First-principles data

1. amorphous SiO₂ with a surface OH density of 4.1 nm⁻², etch step (*O)3SiF + HF(g) + MeOH(g) → (*O)2SiF2 + *OH + CH3OH(g) (HF breaking the Si-O back bond, with MeOH as the proton's relay), fourfold-coordinated Si, initially 1.58 Å from F and 1.60/1.61/1.63 Å from its O neighbors, 1.63 Å bond dissociates, 1.45 nm² simulation cell: r²SCAN+rVV10 (remark: one patch of a glass that a learned potential made; one site of one small amorphous model; the reference surface relaxed to a lower form; the surface is metastable, as it has a lower form) ΔZPE‡ (relative to the adsorbed state) 0.01 eV, vibrational zero-point correction to the saddle-point energy relative to the infinitely separated reactants 0.13 eV, change in zero-point energy on co-adsorption of the two molecules before they react 0.13 eV, ZPE correction to the reaction energy (separated reactants → separated products) 0.09 eV
2. 2×1-reconstructed clean Ge(001), reaction SbH3(g) → SbH2* + H* (dissociative adsorption) at the two atoms of one dimer (bare Ge and bare Ge), slab model with a 2.56 nm² lateral cell: r²SCAN+rVV10 ΔZPE‡ (transition state minus adsorbed state) -0.07 eV, ZPE contribution to the saddle-point energy relative to the separated reactants -0.02 eV, ΔZPE_ads before reaction 0.05 eV, ΔE_ZPE of the product state, referenced to the separated reactants 0.06 eV